[PBEsol (partly with r²SCAN force constants) + T-matrix and Boltzmann transport] corundum (Al2O3), ruthenium-on-aluminum substitution, charge -1, no free-carrier scattering, 1e20 defects/cm³, averaged over directions (remark: the same calculation in r2SCAN missed its lab check on dopants that give free carriers; the defect's scattering is probably a little low): lattice thermal conductivity at 300 K with defect scattering from force-constant changes only = 31.4 W/mK
[r²SCAN + T-matrix and Boltzmann transport] 4H-SiC (P6_3mc), iridium-on-silicon substitution, 4H polytype, hexagonal (h) Si site, charge +1, no free-carrier scattering, 1e20 defects/cm³ (remark: this method missed its lab check on dopants that give free carriers; the defect's scattering is probably a little low): phonon thermal conductivity normal to the c-axis at 300 K = 145 W/mK, lattice thermal conductivity along the c axis at 300 K = 127 W/mK